Calculated properties

r2SCAN gives the tantalum vanadium hydride TaVH3 (P4/nmm, no. 129) a frequency of the highest optical mode at q = 0 neglecting LO–TO splitting of 1411 1/cm, a wavenumber of the softest optical phonon of 99 1/cm and an in-phase vibration frequency of H and its periodic replicas of 1255 1/cm.